Computed values

HSE06+BSE predicts that CaBeNH (P3m1) has a refractive index at 589 nm including excitonic effects of 2.590. r2SCAN+rVV10 gives orthorhombic Rh3NiAl6 (Amm2, orthorhombic) (at p = 4 GPa) a mean density of states in a window of roughly ±0.2 eV centred on EF of 0.426 states/eV per atom. SevenNet-l3i5+D3(BJ) (machine-learned potential) predicts that triclinic C22H24O4 (P-1, triclinic) has an E_f of -0.17 eV atom⁻¹. HSE06 gives Sc5AgS8 (F-43m) (-0.5% biaxial strain in the (111) plane) a computed Eg of 2.43 eV. PBEsol gives tetragonal La5SbBi4 (I4/m, tetragonal) an E_f of -1.10 eV atom⁻¹. r²SCAN predicts that trigonal KAg2TlSe2 (P-3m1, trigonal) has a C13 of 19.13 GPa, a C33 of 33.84 GPa, a C44 of 14.76 GPa, a VRH Poisson's ratio of 0.294, a longitudinal wave velocity of the polycrystalline aggregate of 2.982 km/s and a transverse elastic wave velocity in the polycrystal of 1.612 km/s. SevenNet-l3i5 (machine-learned potential) gives cubic RbK2P (Pm-3m, cubic) an E_f of -0.09 eV atom⁻¹. PBEsol gives monoclinic Ni2VPO7 (Cm, monoclinic) (120° spiral magnetic order) a net magnetization of 0.00 μ_B/atom. r2SCAN-L predicts that tetragonal ScPtAu2 (P4/mmm, tetragonal) has a volume per atom of 17.6 Å³/atom. MACE-MPA-0 (machine-learned potential) predicts that tetragonal Ni2AuIn (P4/mmm, tetragonal) (biaxially strained by +1.5% in the (100) plane) has a strain-induced change in total energy of 3.627 meV atom⁻¹ and an avg. in-plane stress (+ = tension) of 2.538 GPa. HSE06 predicts that tetragonal Li2MnCl4 (I-4, tetragonal) has a me* of 0.47 m_e. PBEsol+SOC predicts that C4H24Cl2N8NiO8Te4 (P-1) has a net magnetization of 0.02 μ_B/atom. r²SCAN predicts that monoclinic ZrTi4Ir (C2/m, monoclinic) (biaxially strained by +0.75% in the (001) plane) has a length of lattice vector a of 9.886 Å, a lattice parameter b of 4.561 Å, a cell length c of 5.577 Å, a D_calc of 7.538 g/cc, a mean NN distance of 2.664 Å and a shortest Zr–neighbor distance in the first coordination shell of 2.788 Å. r²SCAN predicts that triclinic PbFe4As10O22 (P-1, triclinic) (remark: not the ground state) has a largest single-site spin moment (m_max) of 4.084 Bohr magnetons. HSE06 gives monoclinic Y3Mg4Al2 (C2/m, monoclinic) (fixed Y3In4Al2 cell) a mean density of states in a window of roughly ±0.2 eV centred on EF of 0.564 states/eV per atom. HSE06 predicts that rhombohedral Co4Sb4SeS3 (R3, rhombohedral) (fixed Ir4Sb4SeS3 cell) has a computed Eg of 1.32 eV.